Calculated properties

NbCoNi (Cmcm)
functional: PBEsol
formation energy: -0.24 eV per atom